Formula; Symmetry; Theory; Result
ZnIn2Te4; No. 111; r²SCAN+rVV10; "magnitude of CQ(In) 27.2 MHz; highest In NQR frequency 4.49 MHz; main component Vzz of the EFG tensor at Te -26.8 ×10²¹ V/m²; quadrupole asymmetry parameter for tellurium 0.40"
CrRuPt2; P4/mmm; DFT-r2SCAN; density of electronic states at εF 1.02 per eV per atom